Zr5NbC2N4 [#38] by HSEsol -> computed E_gap 0.00 eV
MnTeF [P3m1], on the lattice of MnSeF by HSE06 -> density of states within about 0.2 eV of the Fermi energy 0.166 states/eV per atom, spin polarization near the Fermi level 7.31 %, maximum local spin moment 4.255 μ_B